Calculated properties

sulvanite NbCu3S4, (100) facet by r2SCAN -> IP 4.81 eV
β-AgI, (11-20) facet by r2SCAN -> IP 6.01 eV
Fe6O7 in C2, no. 5, (001) facet by r2SCAN+U+rVV10 -> IP 4.56 eV
Ga2O3 in P61, no. 169, (11-20) facet by r2SCAN -> IP 7.03 eV